DFT results

DFT (LDA) predicts that monoclinic Ac<sub>4</sub>AsPH<sub>4</sub>Br<sub>2</sub> in C2/m has an average electron effective mass of 0.33 m_e.
DFT-PBEsol gives orthorhombic K<sub>2</sub>Pt<sub>3</sub>Se<sub>4</sub> in Fmmm an average electron effective mass of 0.53 m_e.
rSCAN predicts that trigonal BaCdO<sub>2</sub> in P3<sub>1</sub>21 has an average electron effective mass of 0.41 m_e.
SCAN predicts that monoclinic SrCa<sub>3</sub>Se<sub>8</sub> in P2 (remark: doubtful) has an average electron effective mass of 0.18 m_e.
mTASK gives monoclinic Ag<sub>2</sub>AlInO<sub>4</sub> in C2/m an average electron effective mass of 0.40 m_e.
DFT-PBEsol predicts that rhombohedral Mg<sub>2</sub>HgZnSe<sub>4</sub> in R3m has an average electron effective mass of 0.08 m_e.
MS1 gives rhombohedral LaAlPAs in R3m (remark: doubtful) an average electron effective mass of 0.99 m_e.
rev-vdW-DF2 gives trigonal Mg<sub>2</sub>SeCl<sub>2</sub> in P-3m1 (remark: doubtful) an average electron effective mass of 0.29 m_e.
DFT-PBEsol gives orthorhombic Cd<sub>5</sub>S<sub>2</sub>Te<sub>3</sub> in Imm2 (remark: doubtful: the gap is so narrow that the bands may be inverted) an average electron effective mass of 0.06 m_e.
DFT-PBEsol predicts that rhombohedral ScSbO<sub>3</sub> in R3m has an average electron effective mass of 0.59 m_e.
DFT-PBEsol predicts that La4Te2Se2HF3 in Cm has an average electron effective mass of 0.28 m_e.
DFT-PBEsol gives trigonal CsRb<sub>3</sub>Na<sub>2</sub>P<sub>2</sub> in P3m1 an average electron effective mass of 0.13 m_e.
DFT-HSE06 predicts that tetragonal MgHgSn<sub>2</sub>As<sub>4</sub> in I-4 has an average electron effective mass of 0.03 m_e.
r²SCAN+D3(BJ) gives H6S2IBr in R3m (remark: doubtful: it relaxed to a cell whose proportions differ from the given one's by over 8%) an average electron effective mass of 0.70 m_e.
DFT-PBEsol gives orthorhombic Ca<sub>4</sub>NAsTe in Cmcm an average electron effective mass of 0.30 m_e.
PBEsol+D3 gives monoclinic LiH<sub>3</sub>SO in C2/m an average electron effective mass of 0.45 m_e.